First-principles data

At the r2SCAN level, Cu on Al's site in PtAl2 (Fm-3m) shows a QTAIM atomic charge q(Cu) of 0.15 e, an atomic magnetic moment of copper of 0 μB, a relaxation volume ΔV_rel of -2.4 Å3, a nearest Cu–Pt separation of 2.57 angstrom and a nearest Cu–Al separation of 2.92 angstrom. According to r2SCAN, Cu diffusion by exchange with a vacancy in AlRh (Pm3̄m) (replacing aluminum, with an aluminum-site vacancy as its partner) has a Bader charge of Cu in the lowest-energy configuration of 0.14 e, a local magnetic moment on Cu in the most stable configuration of 0 μB, a relaxation volume in the lowest-energy state of -7.6 Å3, a shortest Cu-Rh distance in the lowest-energy state of 2.60 angstrom and a shortest Cu-Al distance in the lowest-energy state of 2.92 angstrom.